First-principles data

Calculations on monoclinic Bi3LuO6 (space group Pc, #7) with r2SCAN yield a net magnetic moment μ of 0.00 μB per atom. With r2SCAN, we obtain for LiWSbO6 (space group R3) a net magnetic moment μ of 0.00 μB per atom. With PBE0, we obtain for hexagonal lithium peroxide a net magnetic moment μ of 0.00 μB per atom. With r2SCAN+rVV10, we obtain for orthorhombic Pd2Se2S (space group Pmmn, #59) a net magnetic moment μ of 0.00 μB per atom. With r2SCAN+rVV10, we obtain for cubic perovskite strontium lithium hydride a net magnetic moment μ of 0.00 μB per atom. With r2SCAN, we obtain for orthorhombic In2YSbO7 (space group Imma, #74) a net magnetic moment μ of 0.00 μB per atom. Calculations on K2ZnV2O7 (space group C2/c) with r2SCAN+U yield a net magnetic moment μ of 0.00 μB per atom. Calculations on tetragonal AuCu3As (space group P4/nmm, #129) with r2SCAN+D4 yield a net magnetic moment μ of 0.00 μB per atom. With HSE06+D3, we obtain for orthorhombic Ga6TeSe4S4 (space group Pmmn, #59) a net magnetic moment μ of 0.00 μB per atom. Calculations on trigonal Ir2CaP2 (space group P3_221, #154) with r2SCAN yield a net magnetic moment μ of 0.00 μB per atom. With r2SCAN, we obtain for V7Fe17Ga4Al4 (space group P4/mmm) (remark: the magnetic order is undecided) a net magnetic moment μ of 0.34 μB per atom. Calculations on orthorhombic NbTi2MgN4 (space group Cmmm, #65) with r2SCAN yield a net magnetic moment μ of 0.00 μB per atom. Calculations on rhombohedral CrCu3S3 (space group R-3, #148) with r2SCAN+rVV10 yield a net magnetic moment μ of 0.43 μB per atom. With r2SCAN, we obtain for hexagonal PbDy2N (space group P6_3/mmc, #194) (remark: 4f moments left out) a net magnetic moment μ of 0.00 μB per atom. Calculations on Mg2HgCd (space group Fm-3m) with r2SCAN yield a net magnetic moment μ of 0.00 μB per atom. Calculations on NiCl2 (space group P-3m1) with HSE06+D3 yield a net magnetic moment μ of 0.00 μB per atom.